First-principles data

Formula  Space group  System  Functional  Remark  Result  experimental value
Zn$_2$WMoN$_4$  P$\bar{6}$m2  -  r2SCAN meta-GGA  -  electron effective mass 0.50 m_0  -
MgAg2SnSe4  P-42m  -1.5% uniaxial strain along [001]  DFT-LDA  -  DOS within ~0.2 eV of E$_F$ 0.113 states/eV per atom  -
ZrPd2In  Fm-3m  -  PET-OMAD-S (machine-learned potential)  -  G$_H$ 36.25 GPa; VRH Young's modulus 100.2 GPa; C11 161.4 GPa; C12 132.4 GPa; C44 65.88 GPa; Hill-averaged Poisson ratio 0.382  -
K$_2$TlVSe$_4$  I$\bar{4}$2m  uniaxial [001] strain of +2%, laterally clamped  DD-PBE0  -  theoretical electronic band gap 2.46 eV  -
CdSb$_2$  I4$_1$22  -  MACE-MPA-0 (machine-learned potential)  -  minimum optical phonon frequency ω$_{min}$ at the Γ point (imaginary modes negative) 30.42 cm^-1  -
S  P3221  +0.75% uniaxial strain along [0001]  r2SCAN+D3(BJ)  -  total energy per atom referenced to zero strain 0.571 meV per atom; uniaxial stress (tension positive) 1.054 GPa  -
cubic cuprous nitride  -  -  r2SCAN+rVV10  -  theoretical lowest direct bandgap 0.748 eV  Cu3N (Pm-3m): smallest direct gap 2.15 eV (film, direct, activated reactive evaporation)
Sr$_2$Zn$_3$Al  P$\bar{6}$m2  -  r2SCAN+SOC  -  cell volume per atom 25.4 Å^3/atom  -
YGa3Al2  P-3m1  -  r2SCAN-L  -  theoretical electronic band gap 0.00 eV  -
BeCN2  I-4m2  +3% biaxial strain in the (001) plane  r2SCAN meta-GGA  -  out-of-plane strain normal to (001) -1.079 %  -
GaAlN2  P4/mmm  -2% biaxial strain in the (100) plane  r2SCAN meta-GGA  -  cell volume per atom 8.6 Å^3/atom  -
Mg$_4$HgO$_5$  I4/m  -  SevenNet-0 (machine-learned potential)  -  C44 83.60 GPa; Hill-averaged Poisson ratio 0.311; longitudinal sound speed in the polycrystalline material 6.409 km s⁻¹; aggregate shear-wave velocity V$_S$ 3.356 km s⁻¹; Debye temperature from elastic constants 504.6 K  -
Pd$_2$AuZn$_3$  P4/mmm  -  r2SCAN meta-GGA  -  cell volume per atom 14.5 Å^3/atom  -
Zn5Cu4  I4/mmm  -  SevenNet-l3i5 (machine-learned potential)  doubtful: it relaxed to a cell whose proportions differ from the given one's by over 8%  minimum optical phonon frequency ω$_{min}$ at the Γ point (imaginary modes negative) 99.45 cm^-1  -
SrMg$_3$O$_4$  Cmmm  -  r2SCAN meta-GGA  -  B$_0$ 138 GPa  -
Ti2IrSi2  P4/mbm  -  DFT (PBEsol)  without LO-TO splitting  top zone-centre optical mode 485 cm^-1  -
CdSeO4  Pmn21  on the lattice of MgSeO4  HSE06+BSE  -  index of refraction n at a wavelength of 589 nm accounting for electron-hole attraction 1.931  -
Y$_2$ScInN$_4$  Cmmm  -  mBJ  -  directionally averaged hole effective mass (harmonic mean) 0.490 m_0  -
InGaPBi  P222$_1$  -  SCAN  doubtful: it includes the strain energy of another functional's geometry  formation energy per atom -0.10 eV per atom  -
Be$_4$CdS$_5$  I$\bar{4}$m2  -  r2SCAN meta-GGA  without LO-TO splitting  top zone-centre optical mode 635 cm^-1  -
Ti$_5$MoCo$_4$  P4/mmm  -0.75% biaxial strain parallel to (110)  DFT (PBEsol)  -  minimum optical phonon frequency ω$_{min}$ at the Γ point (imaginary modes negative) 58.86 cm^-1  -
CaCl2  P42/mnm  -  DFT-LDA  -  theoretical lowest direct bandgap 5.053 eV  CaCl2 (Pnnm): band gap 10.5 eV (single crystal, XPS and quantum yield)
VCrB$_2$  Amm2  -  DFT-LDA  -  cell volume per atom 8.3 Å^3/atom  -
HfTi2FeOs2Al6  Imm2  -  HISS  -  electron effective mass 0.37 m_0  -
Ti2Cu2C  R-3m  on the lattice of Ti2Au2C  LAK  -  DOS within ~0.2 eV of E$_F$ 0.506 states/eV per atom  -
Nb$_5$Cr  Cmmm  -  PET-OMat-S (machine-learned potential)  -  cell volume per atom 17.3 Å^3/atom  -
Hg$_2$CdZnO$_4$  I$\bar{4}$2m  -  DFT (PBEsol)  -  D$_{calc}$ 8.611 g/cm3; average distance from each atom to its closest neighbor 2.063 angstrom; cell length a 4.935 angstrom; unit-cell edge length c 10.18 angstrom; average distance from the Hg site to its 4 nearest neighbors 2.257 angstrom  -
Mg$_3$ZnO$_4$  Cmmm  +1% biaxial strain parallel to (001)  r2SCAN meta-GGA  -  isotropic average of the lattice thermal conductivity tensor at 300 K 17.80 W m⁻¹ K⁻¹; mean phonon thermal conductivity κ$_{ph}$ at 300 K, excluding phonon-isotope scattering 18.46 W m⁻¹ K⁻¹  -
Nb2Ni2SiGe  Imma  -  TM  -  cell volume per atom 13.7 Å^3/atom  -
Li2BaSiS4  I-42m  -  r2SCAN+D4  -  electron effective mass 0.44 m_0  -
NaLuTe$_2$  R$\bar{3}$m  -  PET-OMat-S (machine-learned potential)  -  formation energy per atom -1.28 eV per atom  -
K$_2$BaMoWO$_8$  R3m  -  HISS  -  theoretical electronic band gap 7.21 eV  -